Formula & Space group & System & Functional & Remark & Result & measured \\
\hline
trigonal TiGa$_4$C$_4$ (0001) surface & P$\bar{3}$m1 & - & r²SCAN & - & surface energy 0.5 J m-2 & - \\
cubic YbB$_{12}$ & Fm$\bar{3}$m & - & r²SCAN & - & particle elongation (Gibbs–Wulff construction) 1; flatness of the equilibrium crystal shape 1; average surface energy of the equilibrium crystal shape 2.69 J m-2; nanoparticle formation energy (size 5 nm) -0.067 eV/atom; equilibrium crystal shape (ECS) sphericity Ψ 0.98 & - \\
Ni2InSbO6 & R3 & - & r²SCAN & - & bulk modulus B 187 GPa & - \\
monoclinic Ba$_3$Bi$_2$Se$_6$ & C2/m & - & r2SCAN+rVV10 & - & mass density 5.99 g/cc; signed distance to the hull of all other phases (positive above) 50 meV atom⁻¹; cohesive energy of the solid 4.03 eV/atom & - \\
Sc6Ru7Al16 & Fm-3m & - & GGA-PBEsol & - & volume per atom 16 A^3/atom & - \\
monoclinic Sr$_3$WO$_6$ (010) surface & P2$_1$/c & - & r²SCAN & perhaps lowered by a distortion & surface energy 1.0 J m-2 & - \\
orthorhombic Zr$_2$Se & Pnnm & - & r2SCAN+rVV10 & - & magnetic moment per atom 0.0 Bohr magnetons per atom & - \\
DyCuBi2 & P4/nmm & - & r²SCAN & - & volume per atom 24 A^3/atom & - \\
rhombohedral MgZnFe$_2$Ti$_2$(PO$_4$)$_6$ & R3 & - & r2SCAN+U & - & bulk modulus B 142 GPa & - \\
cubic Ca$_4$Al$_6$O$_{13}$ & I$\bar{4}$3m & temperature: 300, carriers: electrons, doping: 19 & r2SCAN's bands with HSE06's correction to the gap (without spin-orbit coupling) & - & calculated band gap of the band structure used 5.56 eV & - \\
rock-salt SrO & - & - & r2SCAN+rVV10 & - & bulk modulus B 97 GPa & bulk modulus 91 GPa (NaCl type, mean cation polyhedral modulus, equals crystal's by symmetry) \\
orthorhombic SrCaCdP$_2$ & Cmc2$_1$ & non-spin-polarized & r²SCAN & - & mass density 3.93 g/cc; cohesive energy of the solid 3.42 eV/atom & - \\
orthorhombic LaScO3 & Pnma & - & r2SCAN+U ΔSCF, scaled to measurement & - & Ce³⁺ 4f→5d_1 excitation energy 3.90 eV; 5d-to-4f radiative transition energy of trivalent cerium 3.37 eV & - \\
InAsS & Pnma & - & the study of doping limits (r2SCAN+rVV10, against HSE06's band edges) & - & E$_{pin}$(p-type) − E$_{VBM}$ 0.14 eV & - \\
Lu2MgTe4 & Fd-3m & - & r2SCAN+rVV10 & - & formation energy -1.4 eV/atom & - \\
monoclinic SrSiN$_2$ & P2$_1$/c & face: (1 0 0), atoms: as cut & a search for surface states (r2SCAN) & - & calculated total in-gap energy width of surface states 2.76 eV; calculated extent of occupied surface states into the band gap 0.04 eV; calculated extent of unoccupied surface states into the band gap 2.72 eV & - \\
cubic Cs$_3$SbSe$_3$ (100) surface & P2$_1$3 & - & band alignment in G0W0 (on r2SCAN's bands) & - & G0W0 ionization potential 5.16 eV; G0W0 electron affinity 1.14 eV; height of the G0W0 conduction band minimum above the proton reduction level at pH 7 2.88 eV; hole driving force for water oxidation (G0W0, pH 7) -0.10 eV; min(HER margin, OER margin) at pH = 7 (G0W0, lowest-energy facet) -0.10 eV & - \\
rhombohedral Cu$_{12}$Nb$_4$Te$_{15}$Se & R3m & - & HSEsol & - & volume per atom 26 A^3/atom & - \\
Ti2VO5 & Cc & - & r2SCAN+U & - & largest local moment 1.52 μ_B; net magnetization 0.00 T; FM stabilisation energy against the most favourable competing order -17.3 meV per magnetic atom & - \\
tetragonal GdMg (101) surface & P4/mmm & - & r²SCAN & on (101), next to Gd & r2SCAN activation energy for dissociation of adsorbed CH$_4$ 0.90 eV; r2SCAN CH$_4$(g) dissociative chemisorption barrier 0.717 eV; CH$_4$ dissociation TS energy (r2SCAN) 0.72 eV & - \\
tetragonal Sr$_3$Ga$_2$O$_6$ & I4/mmm & vanadium replacing Ga & r2SCAN, against HSE06's band edges & - & depth ΔE of the deepest defect level from the closer of E$_c$ and E$_v$ 0.87 eV & - \\
orthorhombic MgZn$_3$S$_4$ (110) surface & Pmn2$_1$ & - & r²SCAN & - & surface energy 0.5 J m-2 & - \\
ZnGa3ON3 & P1 & - & r2SCAN+rVV10 & - & shear modulus G 91 GPa; elastic modulus 234 GPa & - \\
monoclinic NdGaTe$_2$ (100) surface & P2$_1$/m & - & r2SCAN+rVV10 & - & surface energy 0.7 J m-2 & - \\